Computed values

monoclinic LaNb₃O₉ (space group P2₁/m, monoclinic) | HSE06 | magnetic moment per atom 0.00 μB/atom
rhombohedral Ta₈Sn (space group R-3, rhombohedral) | r2SCAN | volume 18.4 Å³/atom